With hybrid DFT (HSE06), we obtain for ordered CdSe0.4Te0.6 [I-4m2] a calculated minimum vertical band gap of 1.254 eV.

Calculations on In2AlSb3 [P3m1] with DFT (r2SCAN) yield a calculated minimum vertical band gap of 0.536 eV.

With DFT (PBE), we obtain for InGa2Al2P5 [Imm2] (biaxial ε_∥ = -1.2%, (010) plane) a calculated minimum vertical band gap of 1.348 eV.

Calculations on ordered MoS1.5Se0.5 [P3m1] with HSEsol yield a calculated minimum vertical band gap of 1.899 eV.